SrH2SnO2BrCl (Cm) by GW (G₀W₀@PBEsol) => theoretical lowest direct band-gap energy E_dir 4.336 eV
ilmenite-type MgGeO3 (R-3), +1% uniaxial strain along [0001], other dimensions held by PET-OMat-S (machine-learned potential) => E_strained − E_unstrained 0.854 meV atom⁻¹, longitudinal stress in uniaxial tension (+) or compression (−) 2.686 GPa
LaYCo (Immm) by HSE (remark: doubtful: the average over energy may be far from the value at the Fermi level itself, and can even change the other way) => DOS within ~0.2 eV of EF 0.628 states/eV per atom
Sn3TeSe5 (R3), -0.75% (0001) biaxial strain by rVV10 (remark: without LO-TO splitting) => highest Γ-point phonon frequency 214 cm-1
MgZrIrAl (F-43m) by GGA-PBEsol => average volume per atom 16.3 Å³ per atom
LiGeP2 (I-42d) by GGA-PBEsol (remark: without LO-TO splitting) => highest Γ-point phonon frequency 425 cm-1
NbMo3 (Immm) by HSE03 => min. optical phonon freq. at Γ (imag. as negative) 181.9 cm-1
MgSc2HfO6 (R3) by MACE-MPA-0 (machine-learned potential) (remark: without LO-TO splitting) => highest Γ-point phonon frequency 650 cm-1
Ba4H4At3I (I4mm) by r²SCAN => density ρ 5.925 g/cm³, mean nearest-neighbour distance 3.025 Å, unit-cell parameter a 6.756 Å, unit cell dimension c 16.09 Å, average nearest-neighbor distance at the 9-coordinate I site 3.634 Å
Hf2AlN (Immm) by r²SCAN => density ρ 10.52 g/cm³, mean nearest-neighbour distance 2.087 Å, unit-cell parameter a 3.232 Å, cell length b 3.888 Å, unit cell dimension c 10.00 Å, average nearest-neighbor distance at the 2-coordinate Al site 1.944 Å
strontium gallate (SrGa2O4) (Fd-3m) by r²SCAN => mean electronic dielectric constant ε∞ 3.800, mean long-wavelength refractive index 1.949, double refraction (ne − no) 0.000
ordered RbSi0.5Ge0.5H3 (Pm) by N12 => static relative permittivity 7.0